amorphous SiO2 with 4.1 OH per nm², tetrakis(dimethylamido)hafnium adsorbed on a full inhibitor layer of dichlorodimethylsilane (bound by SiMe2Cl2 + H* → SiC2H6Cl* + HCl; 2.8 per nm²), less one molecule per cell,, 1.45 nm² cell / transition-state theory on r²SCAN+rVV10 (remark: not checked against measurements; one patch of a glass that a learned potential made; the slab has a lower form; with estimated vibrations) / Arrhenius activation energy for molecular desorption (250 °C) 0.70 eV / log10 A (s⁻¹), molecular desorption, 250 °C 19.1 / log10 of the molecular desorption rate constant in s⁻¹ at 150 °C 10.7 / log10 of the molecular desorption rate constant in s⁻¹ at 250 °C 12.4